First-principles data

crystal, case, functional, remark, result
the aqueous equilibrium [Cr(SO4)(H2O)5]⁺ + SO4²⁻ ⇌ [Cr(SO4)2(H2O)4]⁻ + H2O, "ligand, in any protonation state: sulfate", PBE0-D3(BJ)/SMD//B3LYP-D4 with no outer waters, the same calculation in ωB97M-V/SMD missed its lab check; the method's mean absolute error on like measurements is 10.0 log units, log K for binding at 25 °C 15.4
the aqueous equilibrium [Pb(C3H2O4)(H2O)3] + C3H2O4²⁻ ⇌ [Pb(C3H2O4)2(H2O)]²⁻ + 2 H2O, "ligand, in any protonation state: malonate", PBE0-D3(BJ)/SMD//B3LYP-D4 with 12 explicit outer waters, the same calculation in ωB97M-V/SMD missed its lab check; the method's mean absolute error on like measurements is 3.3 log units, log K for binding at 25 °C -0.1
[NiI(H2O)5]⁺ + I⁻ ⇌ [NiI2(H2O)4] + H2O in water, -, ωB97M-V/C-PCM//B3LYP-D4 with no outer waters, the same calculation in ωB97M-V/SMD missed its lab check, log K for binding at 25 °C 1.0
conversion of aqueous [Pb(H2PO4)(H2O)4]⁺ and H2PO4⁻ into dissolved [Pb(H2PO4)2(H2O)3] plus H2O, "ligand, in any protonation state: phosphate", PBE0-D3(BJ)/SMD//B3LYP-D4 with no outer waters, the same calculation in ωB97M-V/SMD missed its lab check; the method's mean absolute error on like measurements is 10.0 log units, log K for binding at 25 °C 7.6
[Fe(C6H5N3)(H2O)5]³⁺(aq) + C6H5N3(aq) ⇌ [Fe(C6H5N3)2(H2O)4]³⁺(aq) + H2O, "ligand, in any protonation state: benzotriazole", ωB97M-V/SMD//B3LYP-D4 with no outer waters, this method missed its lab check; the method's mean absolute error on like measurements is 9.3 log units, log K for binding at 25 °C 1.9; standard-state reaction Gibbs free energy (25 °C) -11.0 kJ/mol
stepwise complex formation reaction [Ru(H2O)6]²⁺ + Br⁻ ⇌ [RuBr(H2O)5]⁺ + H2O in aqueous medium, -, ωB97M-V/C-PCM//B3LYP-D4 with no outer waters, the same calculation in ωB97M-V/SMD missed its lab check, log K for binding at 25 °C 7.1
[Ir(H2O)6]³⁺(aq) + C2H3N3(aq) ⇌ [Ir(C2H3N3)(H2O)5]³⁺(aq) + H2O, "ligand, in any protonation state: 1,2,4-triazole", PBE0-D3(BJ)/SMD//B3LYP-D4 with 12 explicit outer waters, the same calculation in ωB97M-V/SMD missed its lab check; the method's mean absolute error on like measurements is 3.3 log units, log K for binding at 25 °C 11.7
complexation equilibrium [Cu(H2O)6]²⁺ + C9H6NO⁻ ⇌ [Cu(C9H6NO)(H2O)4]⁺ + 2 H2O in water, "ligand, in any protonation state: 8-hydroxyquinolinate", ωB97M-V/SMD//B3LYP-D4 with no outer waters, this method missed its lab check; the method's mean absolute error on like measurements is 9.3 log units, log K for binding at 25 °C 22.6; standard-state reaction Gibbs free energy (25 °C) -128.8 kJ/mol
displacement of 2 H2O from aqueous [Mo(H2O)6]³⁺ by one C2H4NO2⁻ anion to form [Mo(C2H4NO2)(H2O)4]²⁺, "ligand, in any protonation state: glycinate", r2SCAN-D4/SMD//B3LYP-D4 with no outer waters, the same calculation in ωB97M-V/SMD missed its lab check; the method's mean absolute error on like measurements is 10.1 log units, log K for binding at 25 °C 22.0
complexation equilibrium [Cu(H2O)6]²⁺ + C5HF6O2⁻ ⇌ [Cu(C5HF6O2)(H2O)4]⁺ + 2 H2O in water, "ligand, in any protonation state: hexafluoroacetylacetonate", ωB97M-V/C-PCM//B3LYP-D4 with no outer waters, the same calculation in ωB97M-V/SMD missed its lab check, log K for binding at 25 °C 11.8
aqueous equilibrium [Zn(C2H4NO2)2(H2O)2] + C2H4NO2⁻ ⇌ [Zn(C2H4NO2)3]⁻ + 2 H2O, "ligand, in any protonation state: glycinate", r2SCAN-D4/SMD//B3LYP-D4 with no outer waters, the same calculation in ωB97M-V/SMD missed its lab check; the method's mean absolute error on like measurements is 10.1 log units, log K for binding at 25 °C 8.3
ligand exchange reaction [Ce(H2O)8]³⁺ + C7H5O2⁻ → [Ce(C7H5O2)(H2O)7]²⁺ + H2O in water, "ligand, in any protonation state: benzoate", r2SCAN-D4/SMD//B3LYP-D4 with 12 explicit outer waters, "the same calculation in ωB97M-V/SMD missed its lab check; the method's mean absolute error on like measurements is 2.9 log units; Ce's f orbital was held fixed, which can move it by several kJ/mol", log K for binding at 25 °C 5.2
[GeCl(H2O)2]⁺ + Cl⁻ ⇌ [GeCl2(H2O)] + H2O in water, -, PBE0-D3(BJ)/SMD//B3LYP-D4 with 12 explicit outer waters, the same calculation in ωB97M-V/SMD missed its lab check; the method's mean absolute error on like measurements is 3.3 log units, log K for binding at 25 °C -0.7
aqueous complex formation ([Co(NO3)(H2O)5]^2+ + NO3^- = [Co(NO3)2(H2O)4]^+ + H2O), "ligand, in any protonation state: nitrate", ωB97M-V/SMD//B3LYP-D4 with 12 explicit outer waters plus a DLPNO-CCSD(T) correction found without them, the same calculation in ωB97M-V/SMD missed its lab check; the method's mean absolute error on like measurements is 2.3 log units, log K for binding at 25 °C -0.1
aqueous equilibrium [Ce(H2O)9]⁴⁺ + SO4²⁻ ⇌ [Ce(SO4)(H2O)7]²⁺ + 2 H2O, "ligand, in any protonation state: sulfate", ωB97M-V/C-PCM//B3LYP-D4 with no outer waters, the same calculation in ωB97M-V/SMD missed its lab check, log K for binding at 25 °C 37.5
[Ti(H2O)6]³⁺(aq) + C2O4²⁻(aq) ⇌ [Ti(C2O4)(H2O)4]⁺(aq) + 2 H2O, "ligand, in any protonation state: oxalate", ωB97M-V/SMD//B3LYP-D4 with no outer waters, this method missed its lab check; the method's mean absolute error on like measurements is 9.3 log units, log K for binding at 25 °C 23.9; standard-state reaction Gibbs free energy (25 °C) -136.2 kJ/mol
ligand exchange reaction [V(H2O)6]³⁺ + C2H4NO2⁻ → [V(C2H5NO2)(OH)(H2O)4]²⁺ + H2O in water, "ligand, in any protonation state: glycinate", r2SCAN-D4/SMD//B3LYP-D4 with 12 explicit outer waters, the same calculation in ωB97M-V/SMD missed its lab check; the method's mean absolute error on like measurements is 2.9 log units, log K for binding at 25 °C 9.7
aqueous equilibrium [Ce(H2O)9]⁴⁺ + Br⁻ ⇌ [CeBr(H2O)8]³⁺ + H2O, -, ωB97M-V/SMD//B3LYP-D4 with 12 explicit outer waters, this method missed its lab check; the method's mean absolute error on like measurements is 2.5 log units, log K for binding at 25 °C -4.7; standard-state reaction Gibbs free energy (25 °C) 26.9 kJ/mol
complexation equilibrium [Ru(C5H7O2)(H2O)4]²⁺ + C5H7O2⁻ ⇌ [Ru(C5H7O2)2(H2O)2]⁺ + 2 H2O in water, "ligand, in any protonation state: acetylacetonate", ωB97M-V/SMD//B3LYP-D4 with 12 explicit outer waters, this method missed its lab check; the method's mean absolute error on like measurements is 2.5 log units, log K for binding at 25 °C 12.9; standard-state reaction Gibbs free energy (25 °C) -73.8 kJ/mol
aqueous-phase ligand exchange [Ni(C5H7O2)(H2O)4]⁺ + C5H7O2⁻ → [Ni(C5H7O2)2(H2O)2] + 2 H2O, "ligand, in any protonation state: acetylacetonate", PBE0-D3(BJ)/SMD//B3LYP-D4 with no outer waters, the same calculation in ωB97M-V/SMD missed its lab check; the method's mean absolute error on like measurements is 10.0 log units, log K for binding at 25 °C 11.4
the aqueous equilibrium [Pb(H3SiO4)(H2O)3]⁺ + H3SiO4⁻ ⇌ [Pb(H3SiO4)2(H2O)2] + H2O, "ligand, in any protonation state: silicate", ωB97M-V/SMD//B3LYP-D4 with 12 explicit outer waters plus a DLPNO-CCSD(T) correction found without them, the same calculation in ωB97M-V/SMD missed its lab check; the method's mean absolute error on like measurements is 2.3 log units, log K for binding at 25 °C 5.4
displacement of 2 H2O from aqueous [Rh(H2O)6]³⁺ by one C2H4NO2⁻ anion to form [Rh(C2H4NO2)(H2O)4]²⁺, "ligand, in any protonation state: glycinate", DLPNO-CCSD(T)/CBS//B3LYP-D4 plus ωB97M-V/SMD solvation with no outer waters, the same calculation in ωB97M-V/SMD missed its lab check; the method's mean absolute error on like measurements is 9.5 log units, log K for binding at 25 °C 35.9
aqueous-phase ligand exchange [Mn(C6H4O2)(H2O)4] + C6H4O2²⁻ → [Mn(C6H4O2)2(H2O)]²⁻ + 3 H2O, "ligand, in any protonation state: catecholate", ωB97M-V/C-PCM//B3LYP-D4 with no outer waters, the same calculation in ωB97M-V/SMD missed its lab check, log K for binding at 25 °C 23.0
aqueous complex formation ([Cr(H3SiO4)(H2O)5]^2+ + H3SiO4^- = [Cr(H3SiO4)2(H2O)4]^+ + H2O), "ligand, in any protonation state: silicate", ωB97M-V/SMD//B3LYP-D4 with 12 explicit outer waters, this method missed its lab check; the method's mean absolute error on like measurements is 2.5 log units, log K for binding at 25 °C 6.4; standard-state reaction Gibbs free energy (25 °C) -36.8 kJ/mol